First-principles data

tetragonal Zr5In4Al (P4/mmm) / r²SCAN / formation energy per atom -0.4 eV per atom
cubic In4SnSe4 (Pa-3) / r²SCAN / formation energy per atom -0.6 eV per atom
hexagonal BaGe3 (P6_3/mmc) / r²SCAN / formation energy per atom -0.4 eV per atom
α-Ta3P / r²SCAN / theoretical density 14.68 g cm⁻³ / formation energy ΔEcp relative to the most competing phases -54 meV per atom / cohesion energy 7.48 eV per atom / Fermi-level density of states 0.50 per eV per atom; vs experimental value: density = 14.746 g/cm³ (X-ray)
hexagonal ScRh3Ge2 (P6_3/mmc) / phonons alone in r2SCAN, at 300 K / conduction-electron mean free path at 300 K calculated with r2SCAN plus any correction for spin-orbit interaction 11.3 nm / phonon contribution to the electrical resistivity at 300 K 11.61 μΩ-cm
rhombohedral Ag3Al (R3), (2-1-13) face / r²SCAN / E_surf 1.2 J m-2
rhombohedral In6ReO12 (R-3) / Meep, on r2SCAN with the gap of HSE06 / wire grid polarizer contrast ratio at 248 nm 20.4 dB / transmission of the wire grid at 248 nm 48 %
tetragonal U2Co2In (P4/mbm) / r²SCAN / theoretical density 12.56 g cm⁻³ / formation energy ΔEcp relative to the most competing phases 97 meV per atom / cohesion energy 4.63 eV per atom / Fermi-level density of states 1.20 per eV per atom
monoclinic LaWBO6 (P2_1) / harmonic phonons in HSE06 (as a correction to r2SCAN's) / first moment of the normalized HSE06 phonon DOS 458 1/cm / HSE06 zero-point energy 85.1 meV per atom / lowest phonon frequency at cell-doubling wavevectors (HSE06, negative if imaginary) 33 1/cm / phonon ω_max (HSE06) 1500 1/cm / rms vibrational amplitude of tungsten along a single axis at 0 K with the HSE06 hybrid functional 0.0298 Å
monoclinic AlGe3C3N (Pm), (001) face / r²SCAN (remark: may be polar) / E_surf 1.9 J m-2
cubic Ba2MgMoO6 (Fm-3m) / r2SCAN+U / formation energy per atom -2.9 eV per atom
monoclinic MnSiO3 (C2/c), (11-1) face / r2SCAN+U / E_surf 1.1 J m-2